Simulation summary

formula	system	theory	remark	result
one silver atom incorporated on the silicon sublattice in the outermost plane of the silicon-terminated (110) face of Mo3Si	-	rev-vdW-DF2	this method missed its lab check on pure metals	substitution energy (Ag taken from solid Ag, Si returned to solid Si) 1.74 eV; segregation energy (from the like site 3.2 Å deep, negative if this site is favored) -0.73 eV
Si-terminated C54 TiSi2(111) slab with P substituted at one Si site 4.4 Å below the surface	a < b < c setting	BEEF-vdW on rescaled rev-vdW-DF2 geometries	the same calculation in rev-vdW-DF2 missed its lab check on pure metals; the clean surface is partly reconstructed	substitution energy (P taken from gaseous PH3 minus 3/2 H2, Si returned to solid Si) -0.43 eV
Sn substituting for one Ir atom 4.6 Å beneath the stepped Ir(211) surface	-	BEEF-vdW on rescaled rev-vdW-DF2 geometries	the same calculation in rev-vdW-DF2 missed its lab check on pure metals	substitution energy (Sn taken from solid α-Sn, Ir returned to solid Ir) 0.75 eV
Ge in place of one Rh atom 4.0 Å below the Rh(110) surface	-	rev-vdW-DF2	this method missed its lab check on pure metals	substitution energy (Ge taken from solid Ge, Rh returned to solid Rh) -0.76 eV; segregation energy (from the like site 5.2 Å deep, negative if this site is favored) -0.03 eV
single Zn dopant replacing a host atom 4.5 Å under the Pd(111) surface	-	RPBE on rescaled rev-vdW-DF2 geometries	the same calculation in rev-vdW-DF2 missed its lab check on pure metals	substitution energy (Zn taken from solid Zn, Pd returned to solid Pd) -1.47 eV
Ga_Al in CuAl2(001) (θ phase, Al termination, depth 4.7 Å)	-	RPBE on rescaled rev-vdW-DF2 geometries	the same calculation in rev-vdW-DF2 missed its lab check on pure metals	substitution energy (Ga taken from gaseous GaH3 minus 3/2 H2, Al returned to solid Al) -0.97 eV
substitutional Ge at the Si site 2.5 Å below the Ni/Si-terminated NiSi(111) surface	b < a < c setting	r2SCAN+rVV10 on rescaled rev-vdW-DF2 geometries	the same calculation in rev-vdW-DF2 missed its lab check on pure metals	substitution energy (Ge taken from solid Ge, Si returned to solid Si) 0.51 eV; segregation energy (from the like site 4.9 Å deep, negative if this site is favored) 0.05 eV
Si-terminated TaSi2(10-12) with one Ta atom 1.2 Å below the surface replaced by Ni	-	r2SCAN+rVV10 on rescaled rev-vdW-DF2 geometries	the same calculation in rev-vdW-DF2 missed its lab check on pure metals	substitution energy (Ni taken from ferromagnetic solid Ni, Ta returned to solid Ta) 1.07 eV; segregation energy (from the like site 4.2 Å deep, negative if this site is favored) -1.59 eV
substitutional Na on the Ta site in amorphous Ta50C25N25	averaged over the different sites	r²SCAN	not checked against measurements; a learned potential made the glass	substitution energy (against bulk Na and bulk Ta) 2.22 eV
Si in place of one W atom 1.2 Å below the Si-terminated tetragonal WSi2(112) surface	Si relaxes off the site	BEEF-vdW on rescaled rev-vdW-DF2 geometries	the same calculation in rev-vdW-DF2 missed its lab check on pure metals	substitution energy (Si taken from solid Si, W returned to solid W) 2.80 eV; segregation energy (from the like site 5.1 Å deep, negative if this site is favored) -0.82 eV
MnP-type RhSi(011) slab in which one Rh atom 3.3 Å below the Si-terminated surface is replaced by W	b < a < c setting	RPBE on rescaled rev-vdW-DF2 geometries	the same calculation in rev-vdW-DF2 missed its lab check on pure metals	substitution energy (W taken from solid W, Rh returned to solid Rh) 2.39 eV
one silver atom incorporated on the aluminum sublattice in the outermost plane of the aluminum-terminated (110) face of Al3Ta	-	BEEF-vdW on rescaled rev-vdW-DF2 geometries	the same calculation in rev-vdW-DF2 missed its lab check on pure metals	substitution energy (Ag taken from solid Ag, Al returned to solid Al) 0.52 eV; segregation energy (from the like site 5.3 Å deep, negative if this site is favored) -0.65 eV